Simulation summary

Formula & Symmetry & System & Theory & Remark & Result & lab value \\
\hline
rhombohedral SrRuZnH$_{6}$ & R3m & - & OFR2 & - & calculated band gap 2.34 eV & - \\
CaAlAsO & P63mc & - & PBEsol & without LO-TO splitting & highest zone-center phonon frequency 769 cm-1 & - \\
trigonal CGe$_{12}$Si$_{3}$ & P3m1 & - & PET-OMAD-S (machine-learned potential) & - & volume 20.8 Å³/atom & - \\
trigonal MnNi$_{3}$Ga$_{2}$ & P$\bar{3}$m1 & +0.75% biaxial strain parallel to (0001) & MS-PBEl & - & net magnetic moment 0.75 μB/atom & - \\
orthorhombic GaAlB$_{2}$N$_{4}$ & Amm2 & (001) plane strained biaxially by -2.25%, remaining dimensions unchanged & r2SCAN & - & mean distance to the nearest neighbour 1.669 Å; shortest distance from Ga to its first shell of neighbours 1.864 Å; longest distance from Ga to its first shell of neighbours 1.868 Å & - \\
trigonal CsRbZn$_{2}$Sb$_{2}$ & P$\bar{3}$m1 & - & PBEsol & - & mean electron effective mass 0.05 m_e & - \\
Pb4GeSn3 & Cm & - & r2SCAN & - & formation energy 0.15 eV/atom & - \\
orthorhombic TiTaSi$_{4}$ & F222 & - & r2SCAN & - & density 6.651 g/cm³; mean distance to the nearest neighbour 2.535 Å; lattice constant a 4.785 Å; lattice constant b 8.291 Å; lattice constant c 8.588 Å; mean distance from the Ta site to its 10 nearest neighbours 2.692 Å & - \\
rhombohedral AlRhF$_{6}$ & R$\bar{3}$ & ε_[1$\bar{1}$00] = +1.5%, uniaxial & PBEsol & - & static dielectric constant 5.3 & - \\
tetragonal Cs$_{2}$CuAgPo$_{2}$ & P$\bar{4}$m2 & - & PET-MAD-S 1.6 (machine-learned potential) & doubtful: the cell and its end members may not have kept one structure & energy of mixing from CsAgPo and CsCuPo in the P4/nmm structure 22.61 meV/atom & - \\
rhombohedral Lu$_{2}$TeS & R$\bar{3}$m & - & PBEsol & - & resistivity times mean free path, ρλ (in the basal plane) 28.24 10⁻¹⁶ Ω m²; Poisson's ratio (Hill average) 0.309; longitudinal speed of sound in a polycrystal 3.816 km/s; transverse speed of sound in a polycrystal 2.005 km/s; elastic Debye temperature 237.0 K & - \\
triclinic ZrTi$_{3}$S$_{8}$ & P1 & - & r2SCAN & - & formation energy -1.46 eV/atom & - \\
KRhTe2 & R-3m & - & PET-MAD-S 1.6 (machine-learned potential) & without LO-TO splitting & highest zone-center phonon frequency 202 cm-1 & - \\
cubic ZrPtNi$_{4}$ & F$\bar{4}$3m & under 5 GPa pressure & MACE-MPA-0 (machine-learned potential) & without LO-TO splitting & highest zone-center phonon frequency 338 cm-1 & - \\
rock-salt HgO & Fm$\bar{3}$m & - & rev-vdW-DF2 & doubtful: two programs disagree under rev-vdW-DF2 & energy relative to the P3221 structure 108.0 meV/atom & - \\
rhombohedral YNi$_{2}$Zn & R$\bar{3}$m & - & PBEsol & - & bulk modulus 99 GPa & - \\
Cd5S4Se & Cm & - & Stillinger-Weber (force field) & - & lowest optical phonon at the zone centre (negative if imaginary) 88.26 cm⁻¹ & - \\
trigonal TaSi$_{5}$C$_{6}$ & P3m1 & - & r2SCAN+D3(BJ)-ATM & - & volume 10.9 Å³/atom & - \\
orthorhombic BaPb$_{3}$SbSe$_{2}$Br & Immm & - & r2SCAN & - & volume 33.9 Å³/atom & - \\
cubic Li$_{3}$Sb & Fm$\bar{3}$m & - & M08-SO & - & calculated band gap 3.45 eV & band gap = 1.25 eV (β) \\
tetragonal NaAlVO$_{4}$ & I$\bar{4}$ & - & r2SCAN+rVV10 & - & net magnetic moment 0.14 μB/atom & - \\
monoclinic Bi$_{2}$Se$_{3}$ & P2$_{1}$/m & (100) plane strained biaxially by -4.5%, remaining dimensions unchanged & BLYP & - & energy relative to the unstrained cell 28.51 meV/atom; mean in-plane stress, positive in tension -3.000 GPa & - \\
hexagonal diamond Si & - & -1.5% biaxial strain parallel to (10$\bar{1}$0) & GFN1-xTB (tight binding) & - & energy relative to the unstrained cell 5.497 meV/atom; mean in-plane stress, positive in tension -2.715 GPa & - \\
tetragonal Cu$_{2}$GaBTe$_{4}$ & I$\bar{4}$ & ε_[100] = +1%, uniaxial & r2SCAN & without LO-TO splitting & highest zone-center phonon frequency 480 cm-1 & - \\
MgNi2In & P63/mmc & - & HSE12 & - & density of states within about 0.2 eV of the Fermi level 0.437 states/eV per atom & - \\
K2WOCl5 & I4mm & - & PBEsol & - & calculated band gap 0.00 eV & - \\
tetragonal LaAuAs & I4$_{1}$md & - & r2SCAN & without LO-TO splitting & highest zone-center phonon frequency 207 cm-1 & - \\
RbHS & Cmcm & at 3 GPa, started as Ama2 & PET-OMat-S (machine-learned potential) & - & volume 22.4 Å³/atom & - \\
RuAgO4 & I-4 & - & N12-SX & - & largest spin moment on one atom 0.684 μB & - \\
Pd3HfSe5 & R3 & - & SOGGA & - & volume 18.6 Å³/atom & - \\
InAl2P2Sb & I-4m2 & at 8 GPa & HSE06 & - & calculated band gap 1.49 eV & - \\
orthorhombic Nb$_{2}$WSi$_{6}$ & C222 & - & PET-MAD-S 1.6 (machine-learned potential) & - & lowest optical phonon at the zone centre (negative if imaginary) 167.6 cm⁻¹ & - \\